Simulation summary

crystal, space group, functional, result
La2Ir2Ga3, C2/m, r2SCAN meta-GGA, elastic modulus c46 1.9 GPa
Sc3Mg2Zr3, Immm, r2SCAN meta-GGA, elastic modulus c11 93.6 GPa; elastic modulus c12 44.9 GPa; elastic modulus c13 52.8 GPa; elastic modulus c22 97.3 GPa; elastic modulus c23 49.4 GPa; elastic modulus c33 81.6 GPa
Ti2NiAu, P4mm, r2SCAN meta-GGA, elastic modulus c11 209 GPa; elastic modulus c12 127 GPa; elastic modulus c13 133 GPa; elastic modulus c33 213 GPa; elastic modulus c44 89.8 GPa; elastic modulus c66 83.7 GPa
Y2Pd3Ag2, C2/m, r2SCAN meta-GGA, elastic modulus c46 -0.1 GPa
SrCaPdAg, Amm2, r2SCAN meta-GGA, elastic modulus c44 17.8 GPa; elastic modulus c55 24.4 GPa; elastic modulus c66 24.8 GPa
Ti6Pd5Pt, Immm, r2SCAN meta-GGA, elastic modulus c44 84.8 GPa; elastic modulus c55 110 GPa; elastic modulus c66 84.5 GPa
HfRhIrPt, Pmmm, r2SCAN meta-GGA, elastic modulus c44 181 GPa; elastic modulus c55 187 GPa; elastic modulus c66 189 GPa
Ba4Zn2Al3, C2/m, r2SCAN meta-GGA, elastic modulus c11 37.7 GPa; elastic modulus c12 11.9 GPa; elastic modulus c13 14.4 GPa; elastic modulus c22 64.1 GPa; elastic modulus c23 11.7 GPa; elastic modulus c33 41.6 GPa
Y2NiRh, Amm2, r2SCAN meta-GGA, elastic modulus c11 119 GPa; elastic modulus c12 80.2 GPa; elastic modulus c13 84.7 GPa; elastic modulus c22 119 GPa; elastic modulus c23 64.2 GPa; elastic modulus c33 125 GPa
SrPdGe, P21/c, r2SCAN meta-GGA, elastic modulus c44 28.6 GPa; elastic modulus c55 30.8 GPa; elastic modulus c66 22.3 GPa; elastic modulus c15 -7.4 GPa; elastic modulus c25 3.6 GPa; elastic modulus c35 -10.5 GPa
YbIn2S4, Cccm, r2SCAN meta-GGA, elastic modulus c44 11.4 GPa; elastic modulus c55 17.8 GPa; elastic modulus c66 14.0 GPa
Ca2Au5Si2, P4/mmm, r2SCAN meta-GGA, elastic modulus c11 119 GPa; elastic modulus c12 66.8 GPa; elastic modulus c13 81.1 GPa; elastic modulus c33 125 GPa; elastic modulus c44 4.3 GPa; elastic modulus c66 15.9 GPa